First-principles data

[r2SCAN] CsSrRu4As4 [P4/nmm]: bulk elastic modulus = 60 GPa